Calculated properties

PBE0-D3(BJ) on r²SCAN+rVV10 geometries gives the reaction Si-H + HF → Si-F + H2 of one molecule with one Si-H bond in amorphous SiCN:H with a hydrogen content of 39 at.% (simulation cell Si36N22C28H54) (a single 1.47 Å bond taken as typical, Si under attack has 1 Si–H and 3 Si–N bonds, leaving H is bonded to 1 Si) (remark: not checked against measurements; the glass is a bond-switching model) an energy of the molecule beside the bond before it reacts (relative to the free gas and the empty glass) of -0.38 eV. transition-state theory on rev-vdW-DF2//r²SCAN+rVV10 predicts that the etch step (*O)3SiF + H(g) → (*O)2SiHF + *O• (H• breaking the Si-O back bond, from the Si side) on (101) face of low cristobalite (SiO2) bearing 4.9 F atoms per nm² (in-plane cell area of 1.63 nm²) (remark: r2SCAN+rVV10 missed its lab check on barriers; a lower path may exist; semilocal DFT tends to lower or remove radicals' barriers; the saddle may be that of another motion) has a log10 of the rate of crossing the barrier in s⁻¹ (from the gas at 1 Torr, per free site, 25 °C) of -24.8, a log10 of the rate of crossing the barrier in s⁻¹ (from the gas at 1 Torr, per free site, 250 °C) of -12.0 and a log10 of the rate of crossing the barrier in s⁻¹ (from the gas at 1 Torr, per free site, 600 °C) of -5.2. RPBE gives interstitial C at the asymmetric 70° grain boundary (10 -6 -4 1)/(8 -6 -2 -9) in hcp Ru (site ranked 3 of 94 from the most stable by a learned potential, 0.99 solute atoms per nm²) (remark: not checked against measurements) a segregation energy from its most stable site in bulk Ru (negative if bound) of -1.36 eV. optB88-vdW//PBE0-D3(BJ) predicts that the gas-phase reaction CHCNH2 → CHCNH + H has a reaction enthalpy at 298 K of 336.2 kJ/mol. HSE06 on r²SCAN geometries predicts that an O atom (bonded to 3 In; 3.18 Å from the defect) at an O vacancy (charge 0; the missing O was bonded to 1 In, 1 Ga and 1 Zn; nearest metals Zn at 1.4 Å, Ga at 1.7 Å, In at 1.9 Å, Zn at 2.8 Å and Zn at 3.4 Å) in amorphous InGaZnO4 of low density (5.53 g/cm³) (remark: such values missed their lab check; a learned potential made the glass) has a quadrupole coupling C_Q of ¹⁷O of 4.26 MHz. r²SCAN+rVV10 on rev-vdW-DF2 geometries gives an ordered monolayer of the phosphonic acid C6H7O3P (R-PO(OH)2 → RPO3H* + H*, R = phenyl, H* on a surface anion) on clean Cu2O(111) (1-molecule cell, 3.23 molecules/nm²) (remark: this kind of calculation missed its lab check; such changes were mostly too negative; a non-stoichiometric surface may be more stable; includes a rearrangement of the surface) a change in work function on coating (the step in the vacuum level, with no band bending) of -1.03 eV. LC-ωPBE-D3(BJ)/SMD//B3LYP-D4 gives the aqueous cleavage of the Ge-H bond of Ge(GeH3)2(OH)-H (a cluster model of germanium) by water (3 further explicit waters, in pure water, direct path with no adduct) (remark: this method missed its lab check; ωB97M-V's barriers for Ge and SiGe are far above those from measured etch rates) a Gibbs energy barrier at 25 °C (largest rise from the reactants or any minimum reached first) of 160.7 kJ/mol and a log10 of the Eyring rate per bond in s⁻¹ (25 °C, in pure water) of -15.4. HSE06-D3(BJ)//r²SCAN+rVV10 gives the reaction Si3H8(g) + H* → Si2H5* + SiH4(g) (exchange with a surface group; the molecule's Si atom gives one of its own H atoms to the leaving group, and takes the surface's) at a surface Si atom at a step's edge on H-covered Si(001)-2×1 with unrebonded SB steps (surface supercell of 4.73 nm²) (remark: not checked against measurements) an activation barrier (from the adsorbed state) of 1.59 eV, a transition-state energy (relative to the separated reactants) of 1.02 eV, a reverse barrier (from the adsorbed products) of 1.65 eV and an overall barrier (largest rise from any state to a later one, desorption included) of 1.59 eV. ωB97M(2)//PBE0-D3(BJ) predicts that the gas-phase reaction In(vinyl)Cl2 → InHCl2 + C2H2 (remark: not checked against measurements) has a reaction enthalpy at 298 K of 160.5 kJ/mol. r²SCAN+rVV10 gives a free-standing (010) slab of polar orthorhombic (Pca21) ZrO2 with 6 cation layers (polarization along c, HF adsorbed on both sides, 2 per side per 27 Å² surface cell) (remark: not checked against measurements; sensitive to the arrangement of H) a change from the bulk in the spacing between cation layers 1 and 2 (counted from the face with the higher vacuum level) of 5.3 %, a change from the bulk in the spacing between cation layers 2 and 3 (counted from the face with the higher vacuum level) of -0.9 %, a change from the bulk in the spacing between cation layers 3 and 4 (counted from the face with the higher vacuum level) of 1.4 %, a change from the bulk in the spacing between cation layers 4 and 5 (counted from the face with the higher vacuum level) of -1.1 % and a change from the bulk in the spacing between cation layers 5 and 6 (counted from the face with the higher vacuum level) of 6.0 %. HSE06+rVV10 on r²SCAN+rVV10 geometries gives Bi adatom on free-standing graphene with a hexavacancy (one six-membered ring missing) whose 6 rim atoms are replaced by O (remark: the same calculation in r2SCAN+rVV10 missed its lab check; the top is a crossing of two electronic states) an energy relative to the free atom (at the transition state for passing through) of 1.18 eV and an energy relative to an adatom on the pristine sheet (at the transition state for passing through) of 1.38 eV. RPBE//rev-vdW-DF2 gives SiI* + * → I* + Si* on Mo(321), with * a surface site (remark: not checked against measurements) a reaction energy (each species adsorbed separately) of -1.92 eV. HSE06 hybrid DFT gives a complex of nitrogen incorporated on the phosphorus sublattice and hydrogen at an interstitial site in ZB InP (ground-state structure at each charge state q) a lowest principal value of the elastic dipole (positive if it expands the crystal) (charge +1, Fermi level at the valence band top) of -4.7 eV, a middle principal value of the elastic dipole (positive if it expands the crystal) (charge +1, Fermi level at the valence band top) of -4.7 eV and a highest principal value of the elastic dipole (positive if it expands the crystal) (charge +1, Fermi level at the valence band top) of 3.7 eV. LC-ωPBE-D3(BJ)/SMD//B3LYP-D4 predicts that the aqueous cleavage of the Sn-O bond of Sn(OH)3-OSn(OH)3 (a cluster model of SnO2) by HF (2 further explicit waters, etchant at 1 mol/L, a path on which the metal first binds the new group) (remark: this method missed its lab check; includes the metal's uptake of water; the metal may hold too few waters; forms with a further bridge, which can be much lower, were left out) has a Gibbs energy of the reactant complex relative to the separated reactants (25 °C) of -30.5 kJ/mol, a Gibbs energy of the first transition state relative to the separated reactants (Sn-F forms and H transfer, 25 °C) of -26.9 kJ/mol, a Gibbs energy of the intermediate relative to the separated reactants (with the bond whole and a new group other than water on the metal, 25 °C) of -93.2 kJ/mol, a Gibbs energy of the second transition state relative to the separated reactants (Sn-O breaks, 25 °C) of -50.3 kJ/mol and a Gibbs energy of the product complex relative to the separated reactants (25 °C) of -54.2 kJ/mol. RPBE predicts that diffusion of the Si self-interstitial along the Σ5 (210)[001] symmetric tilt grain boundary in fluorite NiSi2 (remark: not checked against measurements) has a migration barrier (along [001]) of 0.49 eV and a migration barrier (along [1-20]) of 0.49 eV. r²SCAN+rVV10 predicts that a free-standing (011) film of 8 cation layers cut from polar orthorhombic (Pca21) Hf0.5Zr0.5O2 (polar axis c, Hf and Zr in alternate planes, with 1 H2O taken up on each face and 1 × (H⁺ taken off on the positive face and H⁺ added on the negative face) per 37 Å² cell) (remark: not checked against measurements) has a surface stress along the cell's 5.25 Å edge (positive if tensile) of -0.39 N/m, a surface stress perpendicular to the cell's 5.25 Å edge (positive if tensile) of 1.84 N/m and a magnitude of the shear surface stress along the cell's 5.25 Å edge of 0.26 N/m.